Simulation summary

HSEsol gives LaBO3 [C2/c] a calculated band gap of 6.6 eV.

HSE06 hybrid DFT gives Ba3SrCaO(O2)4 [P4/nmm] a calculated band gap of 4.0 eV.

r2SCANh gives Mg2Mo3O8 [P6_3mc] a formation energy of -2.4 eV per atom.

r2SCAN meta-GGA gives Gd3Mg2Si3O11N [I-4] (remark: the magnetic order is undecided) a largest atomic moment of 6.88 μB, a magnetisation of 0.00 T and a lead of parallel spins over the best other order of -1 meV per magnetic atom.

r2SCAN meta-GGA predicts that the (100) surface of Ag2HgSiSe2S2 [C2] (remark: may be polar) has a surface energy of 0.8 J/m².

G0W0@r2SCAN (with r2SCAN's spin-orbit coupling added) gives La2MgZrO6 [P2_1/c] a calculated least direct gap by G0W0 with spin-orbit coupling of 7.17 eV and a calculated excess of the least direct gap over the band gap by G0W0 with spin-orbit coupling of 0.03 eV.

HSE06 hybrid DFT predicts that In2GaAlSb4 [I-4] has a formation energy of -0.2 eV per atom.

r2SCAN+U gives Pb2ThO4 [P4/nmm] a volume of 18 Å³ per atom.